Computed values

## bare Ru(0001), reaction AlMe2(OiPr) → AlMe(OiPr)* + Me* (AlMe2(OiPr) = isopropoxodimethylaluminium) at a full inhibitor layer of aniline (bound by aniline → C6H6N* + ½ H2; 1.9 per nm²), 1.57 nm² cell, gas at 10 Pa
transition-state theory on optB88-vdW//r2SCAN+rVV10 results
remark: not checked against measurements; with estimated vibrations
Arrhenius activation energy for reaction from the adsorbed state (250 °C): 0.82 eV
log k (base 10, k in s⁻¹) for the surface reaction from the adsorbed state at 250 °C: 5.1
log10 of the rate constant of the reverse reaction in s⁻¹ at 250 °C: 10.6
log10 of the site-normalised forward rate (s⁻¹) at 250 °C, reverse step neglected: 4.3

## methylated amorphous SiO2 (a model of SiOCH), with 2.8 Si-CH3 and 1.4 OH per nm², reaction O-H* + GeH4 → O-GeH3* + H2, 1.45 nm² cell, gas at 10 Pa
transition-state theory on r2SCAN+rVV10 results
remark: this method missed its lab check on sticking probabilities; one patch of a glass that a learned potential made; the slab may have a lower form
Arrhenius activation energy for reaction from the adsorbed state (250 °C): 1.90 eV
log10 of the forward prefactor in s⁻¹ at 250 °C, with the adsorbed state as the initial state: 11.4
log k (base 10, k in s⁻¹) for the surface reaction from the adsorbed state at 250 °C: -7.0
log10 of the rate constant of the reverse reaction in s⁻¹ at 250 °C: -9.4
log10 of the reactive sticking coefficient at 250 °C: -19.1

## clean TiN(100) surface, reaction Ru(tmm)(CO)3 → Ru(tmm)(CO)2* + CO* (Ru(tmm)(CO)3 = tricarbonyl(trimethylenemethane)ruthenium) at a full inhibitor layer of pivalic acid (bound by tBuCOOH → C5H9O2* + ½ H2; 3.9 per nm²), less one molecule per cell,, at a gas pressure of 10 Pa, in a 1.78 nm² simulation cell
transition-state theory on r2SCAN+rVV10 results
remark: not checked against measurements; from a constrained structure, not a true saddle; with estimated vibrations
Arrhenius activation energy for reaction from the adsorbed state (250 °C): 2.19 eV
log10 of the forward prefactor in s⁻¹ at 250 °C, with the adsorbed state as the initial state: 11.3
log k (base 10, k in s⁻¹) for the surface reaction from the adsorbed state at 250 °C: -9.8
log10 of the rate constant of the reverse reaction in s⁻¹ at 250 °C: 10.0
log10 of the site-normalised forward rate (s⁻¹) at 250 °C, reverse step neglected: -19.9

## clean (110) surface of tungsten, reaction [CH3S]* + Mo(CO)6 → [CH3S]Mo(CO)5* + CO at a full inhibitor layer of methanethiol (bound by MeSH → CH3S* + ½ H2; 8.1 per nm²), at a gas pressure of 10 Pa, in a 1.48 nm² simulation cell
transition-state theory on r2SCAN+rVV10 results
remark: not checked against measurements; a higher saddle may lie on the way; from a constrained structure, not a true saddle; with estimated vibrations
Arrhenius activation energy for reaction from the adsorbed state (250 °C): 2.86 eV
log10 of the forward prefactor in s⁻¹ at 250 °C, with the adsorbed state as the initial state: 10.0
log k (base 10, k in s⁻¹) for the surface reaction from the adsorbed state at 250 °C: -17.5
log10 of the reactive sticking coefficient at 250 °C: -30.8

## amorphous HfO2 with 6.7 OH per nm², reaction O-H* + Ru(EtCp)2 → O-Ru(EtCp)* + EtCpH (Ru(EtCp)2 = bis(ethylcyclopentadienyl)ruthenium) at a full inhibitor layer of (dimethylamino)trimethylsilane (bound by SiMe3(NMe2) + H* → SiC3H9* + C2H7N; 2.5 per nm²), 1.19 nm² cell, gas at 10 Pa
transition-state theory on ωB97M-V//r2SCAN+rVV10 results
remark: not checked against measurements; an unconfirmed saddle; one patch of a glass that a learned potential made; with estimated vibrations
Arrhenius activation energy for reaction from the adsorbed state (250 °C): 3.26 eV
log k (base 10, k in s⁻¹) for the surface reaction from the adsorbed state at 250 °C: -18.9
log10 of the reactive sticking coefficient at 250 °C: -28.2

## clean (111) surface of copper, reaction RuO4 → RuO3* + O* at a full inhibitor layer of (dimethylamino)dimethyl(octyl)silane (bound by SiMe2(nOct)(NMe2) → SiC12H28N* + ½ H2; 1.3 per nm²), at a gas pressure of 10 Pa, in a 1.48 nm² simulation cell
transition-state theory on rev-vdW-DF2//r2SCAN+rVV10 results
remark: not checked against measurements; with estimated vibrations
Arrhenius activation energy for reaction from the adsorbed state (250 °C): 0.90 eV
log k (base 10, k in s⁻¹) for the surface reaction from the adsorbed state at 250 °C: 4.5
log10 of the rate constant of the reverse reaction in s⁻¹ at 250 °C: 12.0
log10 of the site-normalised forward rate (s⁻¹) at 250 °C, reverse step neglected: 4.0

## amorphous Si₃N₄ with 4.3 NH₂ and 4.3 NH per 100 Å² of surface, reaction [C2H3O2]* + HfCp2Cl2 → Cl* + [C2H3O2]Hf(C5H5)2Cl (HfCp2Cl2 = dichlorobis(cyclopentadienyl)hafnium) at a full inhibitor layer of acetic acid (bound by AcOH + NH2* → C2H3O2* + NH3; 4.3 per nm²), less one molecule per cell,, at a gas pressure of 10 Pa, in a 1.16 nm² simulation cell
transition-state theory on HSE06-D3(BJ)//r2SCAN+rVV10 results
remark: not checked against measurements; its edge-sharing tetrahedra may be unusually reactive; one patch of a glass that a learned potential made; the slab has a lower form; with estimated vibrations
Arrhenius activation energy for reaction from the adsorbed state (250 °C): 2.60 eV
log k (base 10, k in s⁻¹) for the surface reaction from the adsorbed state at 250 °C: -13.7
log10 of the rate constant of the reverse reaction in s⁻¹ at 250 °C: -7.5
Arrhenius-form activation energy for release of the gaseous product from the surface at 250 °C: 0.91 eV
log10(k_des/s⁻¹) of the gaseous product at 250 °C: 11.2
log10 of the reactive sticking coefficient at 250 °C: -21.7

## amorphous MoO3 with 4.1 OH per nm² (a model of molybdenum's native oxide), reaction OH* + aniline → NHPh* + H2O, 1.46 nm² cell, gas at 10 Pa
transition-state theory on rev-vdW-DF2//r2SCAN+rVV10 results
remark: this method missed its lab check on sticking probabilities; an electron probably moves on adsorption; an upper limit; one patch of a glass that a learned potential made; the adsorbed molecule is an ion; with estimated vibrations
Arrhenius activation energy for reaction from the adsorbed state (250 °C): 1.15 eV
log k (base 10, k in s⁻¹) for the surface reaction from the adsorbed state at 250 °C: 0.8

## hydroxylated monoclinic ZrO2(-111), with 4.5 bridging OH per nm², reaction C4H12NSi* + H2 → C4H13NSi + H* at a full inhibitor layer of bis(dimethylamino)dimethylsilane (bound by SiMe2(NMe2)2 + H* → SiC4H12N* + C2H7N; 2.3 per nm²), 1.33 nm² cell, gas at 10 Pa
transition-state theory on optB88-vdW//r2SCAN+rVV10 results
remark: r2SCAN+rVV10 missed its lab check on layers' densities and losses; a higher saddle may lie on the way
Arrhenius activation energy for reaction from the adsorbed state (250 °C): 1.90 eV
log k (base 10, k in s⁻¹) for the surface reaction from the adsorbed state at 250 °C: -6.8
log10 of the reactive sticking coefficient at 250 °C: -21.0

## (0001)-oriented 4H-SiC whose topmost Si atoms each carry one chemisorbed H, reaction Si-H* + aniline → Si-NHPh* + H2, at a gas pressure of 10 Pa, in a 0.98 nm² simulation cell
transition-state theory on r2SCAN+rVV10 results
remark: this method missed its lab check on sticking probabilities; on the hexagonally stacked one of this polytype's two terraces
Arrhenius activation energy for reaction from the adsorbed state (250 °C): 1.94 eV
log10 of the forward prefactor in s⁻¹ at 250 °C, with the adsorbed state as the initial state: 11.3
log k (base 10, k in s⁻¹) for the surface reaction from the adsorbed state at 250 °C: -7.4
log10 of the rate constant of the reverse reaction in s⁻¹ at 250 °C: -9.5
log10 of the reactive sticking coefficient at 250 °C: -20.4

## clean (110) surface of molybdenum, reaction MoOCl4 → MoOCl4* (between the inhibitors) at a full inhibitor layer of butanal (bound by butanal → C4H7O* + ½ H2; 5.9 per nm²), less one molecule per cell,, at a gas pressure of 10 Pa, in a 1.54 nm² simulation cell
transition-state theory on rev-vdW-DF2//r2SCAN+rVV10 results
remark: not checked against measurements; from a constrained structure, not a true saddle; the adsorbed precursor is ionized, so this holds only at about one per cell; the top may be a constrained point on the way into the layer; with estimated vibrations
Arrhenius activation energy for reaction from the adsorbed state (400 °C): 0.84 eV
log k (base 10, k in s⁻¹) for the surface reaction from the adsorbed state at 400 °C: 6.3
log10 of the site-normalised forward rate (s⁻¹) at 400 °C, reverse step neglected: 4.0

## native cobalt oxide, modelled as wurtzite CoO(0001) with 5.7 bridging OH/nm², reaction MoCl5 → MoCl4* + Cl* at a full inhibitor layer of acetic acid (bound by AcOH + OH* → C2H3O2* + H2O; 5.7 per nm²), less one molecule per cell,, at a gas pressure of 10 Pa, in a 1.40 nm² simulation cell
transition-state theory on HSE06-D3(BJ)//r2SCAN+rVV10 results
remark: not checked against measurements; from a constrained structure, not a true saddle; its electronic state is in doubt; the rate leaves out the wait in a deeper state, so may be far too fast; the top may be a constrained point on the way into the layer; with estimated vibrations
Arrhenius activation energy for reaction from the adsorbed state (400 °C): 0.53 eV
log k (base 10, k in s⁻¹) for the surface reaction from the adsorbed state at 400 °C: 9.2
log10 of the reactive sticking coefficient at 400 °C: -3.0

## a-Ta₂O₅ with a surface OH coverage of 4.7 per nm², reaction O-H* + Hf(OtBu)4 → O-Hf(OtBu)3* + tBuOH (Hf(OtBu)4 = tetrakis(tert-butoxo)hafnium), at a gas pressure of 10 Pa, in a 1.27 nm² simulation cell
transition-state theory on ωB97M-V//r2SCAN+rVV10 results
remark: r2SCAN+rVV10 missed its lab check on sticking probabilities; a higher saddle may lie on the way; a lower path may exist; crowded by its periodic images; one patch of a glass that a learned potential made; the slab has a lower form
Arrhenius activation energy for reaction from the adsorbed state (250 °C): 0.19 eV
log k (base 10, k in s⁻¹) for the surface reaction from the adsorbed state at 250 °C: 10.0
log10 of the rate constant of the reverse reaction in s⁻¹ at 250 °C: 12.3
log10 of the reactive sticking coefficient at 250 °C: 0.0

## amorphous Si2N2O with 1.7 NH2, 3.4 OH and 3.4 NH per nm², reaction Ru(tmm)(CO)3 → Ru(tmm)(CO)2* + CO (Ru(tmm)(CO)3 = tricarbonyl(trimethylenemethane)ruthenium) at a full inhibitor layer of (dimethylamino)trimethylsilane (bound by SiMe3(NMe2) + H* → SiC3H9* + C2H7N; 2.5 per nm²), less one molecule per cell,, 1.18 nm² cell, gas at 10 Pa
transition-state theory on HSE06-D3(BJ)//r2SCAN+rVV10 results
remark: not checked against measurements; its edge-sharing tetrahedra may be unusually reactive; one patch of a glass that a learned potential made; the slab has a lower form; with estimated vibrations
Arrhenius activation energy for reaction from the adsorbed state (250 °C): 1.86 eV
log k (base 10, k in s⁻¹) for the surface reaction from the adsorbed state at 250 °C: -4.2
log10 of the rate constant of the reverse reaction in s⁻¹ at 250 °C: 7.0
Arrhenius-form activation energy for release of the gaseous product from the surface at 250 °C: 0.25 eV
log10(k_des/s⁻¹) of the gaseous product at 250 °C: 10.9
log10 of the reactive sticking coefficient at 250 °C: -16.7

## a-TiO₂ with a surface OH coverage of 4.1 per nm², reaction [C4H9S]* + Ru(EtCp)2 → EtCp* + [C4H9S]Ru(EtCp) (Ru(EtCp)2 = bis(ethylcyclopentadienyl)ruthenium) at a full inhibitor layer of butanethiol (bound by BuSH + OH* → C4H9S* + H2O; 2.7 per nm²), at a gas pressure of 10 Pa, in a 1.46 nm² simulation cell
transition-state theory on HSE06-D3(BJ)//r2SCAN+rVV10 results
remark: not checked against measurements; from a constrained structure, not a true saddle; one patch of a glass that a learned potential made; the constraint may raise the top; the products lie above the transition state; with estimated vibrations
Arrhenius activation energy for reaction from the adsorbed state (250 °C): 2.16 eV
log k (base 10, k in s⁻¹) for the surface reaction from the adsorbed state at 250 °C: -8.1
log10 of the reactive sticking coefficient at 250 °C: -18.5

## amorphous Al2O3 with 7.2 OH per nm², reaction Mo(MeCp)(CO)2(NO) → Mo(MeCp)(CO)(NO)* + CO (Mo(MeCp)(CO)2(NO) = dicarbonyl(methylcyclopentadienyl)(nitrosyl)molybdenum), 1.11 nm² cell, gas at 10 Pa
transition-state theory on rev-vdW-DF2//r2SCAN+rVV10 results
remark: this method missed its lab check on sticking probabilities; one patch of a glass that a learned potential made; the slab has a lower form
Arrhenius activation energy for reaction from the adsorbed state (250 °C): 1.27 eV
log k (base 10, k in s⁻¹) for the surface reaction from the adsorbed state at 250 °C: -0.3
log10 of the rate constant of the reverse reaction in s⁻¹ at 250 °C: 7.1
log10 of the reactive sticking coefficient at 250 °C: -10.8